Calculated properties

Within PBEsol, Co₅Al₄ in I4/mmm is found to have a volume of 11.8 Å³ per atom.